First-principles data

Q: What does DFT (PBEsol) give for Ta2TiNb3W8Cr2 (space group Pm)?
A: The electronic density of states near the Fermi level (within about 0.4 eV) is 0.733 states/eV per atom, the highest Gamma-point phonon wavenumber of the calculated cell is 289.1 cm^-1 and the excess enthalpy over a mechanical mixture of R3̄m TaNb₂W₄Cr and R3̄m TaTi₂W₄Cr is -3.032 meV per atom.